Computed values

When Sc3Au4Ge2Si2 (Immm) is calculated with r2SCAN meta-GGA, the interband ε2 (3 eV) is 19 and the interband ε2 (5 eV) is 7.9.
We ran r2SCAN+U on Ba4Y2Cu5PdO14 (Pmmm) and found that its formation energy is -2.1 eV/atom.
When Ca4Co3C5 (P-1) is calculated with r2SCAN meta-GGA, the electrons per atom (filled shells, Co 3d) is 7.8, the band centre from the valence band top (filled shells, Co 3d) is -2.03 eV, the electrons per atom (filled shells, C 2p) is 3.5 and the band centre from the valence band top (filled shells, C 2p) is -4.44 eV.
When intermetallic SrPt3In3 (No. 59) is calculated with r2SCAN meta-GGA, the calculated band gap is 0.0 eV.
When intermetallic YPd3Al2 (No. 191) is calculated with r2SCAN meta-GGA, the field gradient Vzz (Y) is 1.44 ×10²¹ V/m², the field gradient's asymmetry (Y) is 0.00, the field gradient Vzz (Pd) is 6.04 ×10²¹ V/m², the field gradient's asymmetry (Pd) is 0.74, the quadrupole coupling size (Pd) is 96.4 MHz and the highest NQR line (Pd) is 26.6 MHz.
We ran r2SCAN+rVV10 on C14H8Mn2N2O10 (No. 14) and found that its field gradient Vzz (N) is -7.86 ×10²¹ V/m², its field gradient's asymmetry (N) is 0.29, its quadrupole coupling size (N) is 3.89 MHz, its highest NQR line (N) is 3.20 MHz, its field gradient Vzz (Mn) is 2.64 ×10²¹ V/m² and its field gradient's asymmetry (Mn) is 0.95.
When the zirconium platinum copper silicide ZrPtCuSi2 (No. 119) is calculated with r2SCAN meta-GGA, the plasma frequency is 4.13 eV, the rms Fermi velocity is 6.39 ×10⁵ m/s, the resistivity times mean free path is 18.8 ×10⁻¹⁶ Ω m², the lowest plasma frequency is 3.99 eV, the highest plasma frequency is 4.20 eV and the resistivity times mean free path along best axis is 18.6 ×10⁻¹⁶ Ω m².
When AgPdAs2O7 (No. 5) is calculated with r2SCAN meta-GGA, the nearest neighbours (As–O) is 1.66 Å, the nearest neighbours (Pd–O) is 2.01 Å and the nearest neighbours (Ag–O) is 2.27 Å.